Simulation summary

Q: What does r2SCAN give for intermetallic SrZn4 (I4/mmm)?
A: The smallest zinc–zinc separation d_min is 2.56 Å and the distance between the nearest strontium and zinc atoms is 3.35 Å.

Q: What does r²SCAN+rVV10 give for RhV2S6 (C2/m)?
A: The distance between the nearest rhodium and sulfur atoms is 2.30 Å and the distance between the nearest vanadium and sulfur atoms is 2.35 Å.

Q: What does r²SCAN+U give for α-FeMoO4?
A: The distance between the nearest molybdenum and oxygen atoms is 1.73 Å and the distance between the nearest iron and oxygen atoms is 2.03 Å.

Task: estimate the r²SCAN+U result for NpCm2O6 (P-3m1).
Answer: distance between the nearest neptunium and oxygen atoms 2.08 Å and d_NN(Cm–O) 2.35 Å

Q: What does r2SCAN give for Fe2Ni3Ir2 (C2/m)?
A: The distance between the nearest iron and nickel atoms is 2.44 Å and the distance between the nearest nickel and iridium atoms is 2.55 Å.

Task: estimate the r2SCAN result for Pt6Ga8Ge (R-3).
Answer: distance between the nearest platinum and gallium atoms 2.51 Å and distance between the nearest platinum and germanium atoms 2.60 Å

Q: What does r2SCAN give for PbSiF6 (R-3m)?
A: The distance between the nearest silicon and fluorine atoms is 1.69 Å and the distance between the nearest lead and fluorine atoms is 2.71 Å.

Task: estimate the r2SCAN result for Nb8C3N2 (C2/m).
Answer: distance between the nearest niobium and nitrogen atoms 2.12 Å and distance between the nearest niobium and carbon atoms 2.17 Å

Q: What does r²SCAN+rVV10 give for RbTlSb (rubidium thallium antimonide) (C2/m)?
A: The smallest antimony–antimony separation d_min is 2.94 Å, the distance between the nearest thallium and antimony atoms is 3.15 Å and the distance between the nearest rubidium and antimony atoms is 3.63 Å.

Q: What does r2SCAN give for CaB8O11(OH)4 (P2_1)?
A: The distance between the nearest hydrogen and oxygen atoms is 0.98 Å, the distance between the nearest boron and oxygen atoms is 1.36 Å and the distance between the nearest calcium and oxygen atoms is 2.48 Å.

Task: estimate the r2SCAN result for La4YS5 (lanthanum yttrium sulfide) (I4/m).
Answer: distance between the nearest yttrium and sulfur atoms 2.79 Å and distance between the nearest lanthanum and sulfur atoms 2.92 Å

Q: What does r²SCAN+rVV10 give for C4H20FO4P (I4_1/a)?
A: The distance between the nearest hydrogen and oxygen atoms is 0.98 Å, the distance between the nearest carbon and hydrogen atoms is 1.09 Å, the distance between the nearest hydrogen and fluorine atoms is 1.63 Å and the distance between the nearest carbon and phosphorus atoms is 1.78 Å.

Q: What does r2SCAN give for RbFeNpN3 (rubidium iron neptunium nitride) (P-1)?
A: The distance between the nearest iron and nitrogen atoms is 1.87 Å, the distance between the nearest neptunium and nitrogen atoms is 2.00 Å and the distance between the nearest rubidium and nitrogen atoms is 3.08 Å.

Q: What does r²SCAN+rVV10 give for Cs3TlAs2 (cesium thallium arsenide) (Ibam)?
A: The distance between the nearest thallium and arsenic atoms is 2.81 Å and the distance between the nearest cesium and arsenic atoms is 3.57 Å.

Task: estimate the r2SCAN result for Ti2BiS (titanium bismuth sulfide) (R-3m).
Answer: distance between the nearest titanium and sulfur atoms 2.40 Å and distance between the nearest titanium and bismuth atoms 2.97 Å

Task: estimate the r²SCAN+U result for Cs2Co3CrF12 (cesium cobalt chromium fluoride) (R-3m).
Answer: distance between the nearest chromium and fluorine atoms 1.91 Å, distance between the nearest cobalt and fluorine atoms 1.97 Å and distance between the nearest cesium and fluorine atoms 3.15 Å